Calculated properties

Within r2SCAN+rVV10, beta-beryllium iodide (300 K) is found to have a lattice contribution to the thermal conductivity parallel to a of 0.64 W/m-K, a lattice thermal conductivity κl in the b direction of 0.64 W/m-K and a κL,c of 0.93 W/m-K.
Within r2SCAN meta-GGA, orthorhombic RbSr₄(BO₃)₃ in Ama2 (600 K) is found to have a lattice contribution to the thermal conductivity parallel to a of 0.87 W/m-K, a lattice thermal conductivity κl in the b direction of 0.84 W/m-K and a κL,c of 1.1 W/m-K.
monoclinic LiYSiO₄ in P2₁/c (300 K) was studied in r2SCAN meta-GGA, where its lattice thermal conductivity equals 6.8 W/m-K, its κ_lat without phonon-isotope scattering equals 6.8 W/m-K, its polycrystalline lattice thermal conductivity (100 nm grain size) equals 4.5 W/m-K, its thermal diffusivity of the lattice equals 2.8 mm²/s, its ρc_v equals 2.42 MJ/(m³ K) and its heat-capacity-weighted anharmonic phonon linewidth as a percentage of frequency equals 1.7.
Within r2SCAN+U+rVV10, orthorhombic CoMnO₄ in Pmc2₁ (300 K) is found to have a lattice thermal conductivity of 120 W/m-K, a κ_lat without phonon-isotope scattering of 120 W/m-K, a polycrystalline lattice thermal conductivity (100 nm grain size) of 56 W/m-K, a thermal diffusivity of the lattice of 42 mm²/s, a ρc_v of 2.78 MJ/(m³ K) and a heat-capacity-weighted anharmonic phonon linewidth as a percentage of frequency of 0.32.
Within r2SCAN meta-GGA, tetragonal Ca₃Ta₂O₈ in I4₁/a (600 K) is found to have a lattice contribution to the thermal conductivity parallel to a of 1.5 W/m-K, a lattice thermal conductivity κl in the b direction of 1.5 W/m-K and a κL,c of 1.6 W/m-K.
γ-tungsten(VI) oxide (300 K) was studied in r2SCAN meta-GGA, where its lattice thermal conductivity equals 7.1 W/m-K, its κ_lat without phonon-isotope scattering equals 7.1 W/m-K, its polycrystalline lattice thermal conductivity (100 nm grain size) equals 5.9 W/m-K, its thermal diffusivity of the lattice equals 3.1 mm²/s, its ρc_v equals 2.25 MJ/(m³ K) and its heat-capacity-weighted anharmonic phonon linewidth as a percentage of frequency equals 1.8.
rhombohedral Gd₇O₁₂ in R3̄ (300 K) was studied in r2SCAN meta-GGA (remark: metallic, and in good metals electrons carry most of the heat; the lattice part leaves out scattering by electrons, so may be too high), where its lattice contribution to the thermal conductivity parallel to a equals 3.2 W/m-K, its lattice thermal conductivity κl in the b direction equals 3.2 W/m-K and its κL,c equals 3.3 W/m-K.
β-chromium arsenate (300 K) was studied in r2SCAN+U, where its lattice thermal conductivity equals 18 W/m-K, its κ_lat without phonon-isotope scattering equals 18 W/m-K, its polycrystalline lattice thermal conductivity (100 nm grain size) equals 9.7 W/m-K, its thermal diffusivity of the lattice equals 6.9 mm²/s, its ρc_v equals 2.56 MJ/(m³ K) and its heat-capacity-weighted anharmonic phonon linewidth as a percentage of frequency equals 1.1.
hexagonal Sr₃SbN in P6₃/mmc (600 K) was studied in r2SCAN+rVV10, where its lattice thermal conductivity equals 1.4 W/m-K, its κ_lat without phonon-isotope scattering equals 1.4 W/m-K, its polycrystalline lattice thermal conductivity (100 nm grain size) equals 1.3 W/m-K, its thermal diffusivity of the lattice equals 0.98 mm²/s, its ρc_v equals 1.44 MJ/(m³ K) and its heat-capacity-weighted anharmonic phonon linewidth as a percentage of frequency equals 6.3.
Within r2SCAN meta-GGA, monoclinic Ba₂Mg₃H₁₀ in C2/m (600 K) is found to have a lattice contribution to the thermal conductivity parallel to a of 2.1 W/m-K, a lattice thermal conductivity κl in the b direction of 2.8 W/m-K and a κL,c of 1.8 W/m-K.
Within r2SCAN meta-GGA, monoclinic Zn₂Ge₃O₈ in C2/m (600 K) is found to have a lattice thermal conductivity of 5.3 W/m-K, a κ_lat without phonon-isotope scattering of 5.3 W/m-K, a polycrystalline lattice thermal conductivity (100 nm grain size) of 3.9 W/m-K, a thermal diffusivity of the lattice of 1.4 mm²/s, a ρc_v of 3.65 MJ/(m³ K) and a heat-capacity-weighted anharmonic phonon linewidth as a percentage of frequency of 4.4.
Within r2SCAN meta-GGA, Li2ZnGeO4 in Pmn21 (at 600 K) is found to have a lattice thermal conductivity of 7.6 W/m-K, a κ_lat without phonon-isotope scattering of 7.7 W/m-K, a polycrystalline lattice thermal conductivity (100 nm grain size) of 5.4 W/m-K, a thermal diffusivity of the lattice of 2.1 mm²/s, a ρc_v of 3.53 MJ/(m³ K) and a heat-capacity-weighted anharmonic phonon linewidth as a percentage of frequency of 2.6.
orthorhombic BaBe₂(BO₃)₂ in Fddd (600 K) was studied in r2SCAN meta-GGA, where its lattice thermal conductivity equals 2.7 W/m-K, its κ_lat without phonon-isotope scattering equals 2.7 W/m-K, its polycrystalline lattice thermal conductivity (100 nm grain size) equals 2.5 W/m-K, its thermal diffusivity of the lattice equals 0.86 mm²/s, its ρc_v equals 3.11 MJ/(m³ K) and its heat-capacity-weighted anharmonic phonon linewidth as a percentage of frequency equals 4.7.
Within r2SCAN+U, rhombohedral InCr₂VO₆ in R3 (300 K) is found to have a lattice contribution to the thermal conductivity parallel to a of 12 W/m-K, a lattice thermal conductivity κl in the b direction of 12 W/m-K and a κL,c of 12 W/m-K.
Within r2SCAN meta-GGA, orthorhombic MgCd₂S₃ in Cmc2₁ (300 K) is found to have a lattice contribution to the thermal conductivity parallel to a of 6.0 W/m-K, a lattice thermal conductivity κl in the b direction of 6.7 W/m-K and a κL,c of 7.4 W/m-K.
trigonal germanium monosulfide in P3m1 (600 K) was studied in r2SCAN+rVV10, where its lattice contribution to the thermal conductivity parallel to a equals 6.2 W/m-K, its lattice thermal conductivity κl in the b direction equals 6.2 W/m-K and its κL,c equals 1.3 W/m-K.
Within r2SCAN+U, Mn2FeGaO6 in P1 (at 300 K) is found to have a lattice contribution to the thermal conductivity parallel to a of 7.6 W/m-K, a lattice thermal conductivity κl in the b direction of 7.6 W/m-K and a κL,c of 8.5 W/m-K.
Within r2SCAN meta-GGA, orthorhombic Ba₄InTaO₈ in Cmmm (300 K) is found to have a lattice thermal conductivity of 3.2 W/m-K, a κ_lat without phonon-isotope scattering of 3.3 W/m-K, a polycrystalline lattice thermal conductivity (100 nm grain size) of 2.4 W/m-K, a thermal diffusivity of the lattice of 1.5 mm²/s, a ρc_v of 2.14 MJ/(m³ K) and a heat-capacity-weighted anharmonic phonon linewidth as a percentage of frequency of 3.3.
monoclinic Rb₂CeO₃ in C2/m (300 K) was studied in r2SCAN meta-GGA, where its lattice contribution to the thermal conductivity parallel to a equals 1.7 W/m-K, its lattice thermal conductivity κl in the b direction equals 1.3 W/m-K and its κL,c equals 0.96 W/m-K.
Within r2SCAN meta-GGA, monoclinic CuScS₂ in C2/m (600 K) is found to have a lattice contribution to the thermal conductivity parallel to a of 1.6 W/m-K, a lattice thermal conductivity κl in the b direction of 1.9 W/m-K and a κL,c of 1.4 W/m-K.
orthorhombic KNd₂CuS₄ in Cmcm (600 K) was studied in r2SCAN meta-GGA, where its lattice contribution to the thermal conductivity parallel to a equals 1.4 W/m-K, its lattice thermal conductivity κl in the b direction equals 0.82 W/m-K and its κL,c equals 0.93 W/m-K.
Ba2LaMnSe5 in Cmc21 (at 300 K) was studied in r2SCAN+rVV10, where its lattice contribution to the thermal conductivity parallel to a equals 2.0 W/m-K, its lattice thermal conductivity κl in the b direction equals 0.50 W/m-K and its κL,c equals 0.72 W/m-K.
Within r2SCAN meta-GGA, Cu2Cr3HfS8 in Pmna (at 600 K) (remark: metallic, and in good metals electrons carry most of the heat; the lattice part leaves out scattering by electrons, so may be too high) is found to have a lattice contribution to the thermal conductivity parallel to a of 3.9 W/m-K, a lattice thermal conductivity κl in the b direction of 3.3 W/m-K and a κL,c of 3.8 W/m-K.
orthorhombic CsHoZnSe₃ in Cmcm (600 K) was studied in r2SCAN+rVV10, where its lattice thermal conductivity equals 0.78 W/m-K, its κ_lat without phonon-isotope scattering equals 0.78 W/m-K, its polycrystalline lattice thermal conductivity (100 nm grain size) equals 0.68 W/m-K, its thermal diffusivity of the lattice equals 0.55 mm²/s, its ρc_v equals 1.40 MJ/(m³ K) and its heat-capacity-weighted anharmonic phonon linewidth as a percentage of frequency equals 4.4.